Calculated properties

* monoclinic KCr5Se8 in C2/m: DFT-r2SCAN mean atoms-in-molecules (AIM) basin volume for K 23.2 Å3, mean atoms-in-molecules (AIM) basin volume for Cr 10.7 Å3, mean atoms-in-molecules (AIM) basin volume for Se 28.7 Å3